Simulation summary

GaN (0001) face covered with adsorbed hydrogen, reaction H* + H* → H2(g) (recombinative desorption) at two neighbouring top atoms (B-H and Ga-H), θ(H) = 3/4, in-plane cell area 1.05 nm²
functional: rev-vdW-DF2//r2SCAN+rVV10
remark: not checked against measurements
energy of reaction to the separated products: 1.46 eV
ΔE_rxn (adsorbed products, before desorption): 1.36 eV
energy required to desorb the gaseous product: 0.09 eV